BiZn2VO6 (P-1, #2), vacancy on the vanadium sublattice (v_V) by DD-RSH-CAM => (2+/+) defect level above the top of the valence band 0.93 eV, (2+/+) defect level below the bottom of the conduction band 4.25 eV, (+/2-) defect level above the top of the valence band 2.71 eV, (+/2-) defect level below the bottom of the conduction band 2.47 eV, (4-/5-) defect level above the top of the valence band 3.80 eV, (4-/5-) defect level below the bottom of the conduction band 1.37 eV